Computed values

compound & space group & case & method & CBM effective mass [m_e] \\
\hline
C₂HCl₅ & Pnma, #62 & at 0.5 GPa & rVV10 & 2.14 \\
VNO5 & P4/nmm & - & rev-vdW-DF2 & 1.77 \\